| Crystal | Space group | Theory | Result |
|---|---|---|---|
| Ni2ScHo2 | C2/m, #12 | r²SCAN | calculated density 7.94 g/cc; E_hull (compound itself excluded from the hull) 23 meV per atom; density of states at the Fermi level 0.87 per eV per atom |
| Ni12Co11B6 | Fm-3m, #225 | r²SCAN | calculated density 8.49 g/cc; E_hull (compound itself excluded from the hull) 52 meV per atom; energy of cohesion 5.13 eV atom⁻¹; density of states at the Fermi level 0.77 per eV per atom |